{"formula": "cubic ZrSiO4", "sg": "F-43m", "xc": "LDA", "calculated VBM–CBM gap [eV]": 4.84, "experiment": "ZrSiO4 (body-centred tetragonal, I41/amd): band gap = 6.5 eV (approximate)"}
{"formula": "tetragonal PtRh4Ti5", "sg": "P4/mmm", "xc": "LDA", "calculated VBM–CBM gap [eV]": 0.00}
{"formula": "Sn4As7N", "sg": "R3", "xc": "r²SCAN+rVV10", "calculated VBM–CBM gap [eV]": 0.00}
{"formula": "orthorhombic YLuO3", "sg": "Pnma", "xc": "HISS", "calculated VBM–CBM gap [eV]": 7.00}
{"formula": "orthorhombic Tl3VO4", "sg": "Imm2", "case": "-1.5% axial strain in the [100] direction", "xc": "r²SCAN", "calculated VBM–CBM gap [eV]": 2.83}
{"formula": "Cu2In4SbPSe4", "sg": "C222", "xc": "HSE06", "calculated VBM–CBM gap [eV]": 0.46}
{"formula": "tetragonal Rb2CrF5", "sg": "P4/mmm", "case": "+3% (001) biaxial strain", "xc": "HSE03", "calculated VBM–CBM gap [eV]": 4.88}
{"formula": "A15 Nb3Sn", "sg": "Pm-3n", "case": "+1% uniaxial strain along [111]", "xc": "rSCAN", "calculated VBM–CBM gap [eV]": 0.00, "experiment": "unstrained Nb3Sn (A15, Pm-3n): band gap = 0 eV (a metal, no gap)"}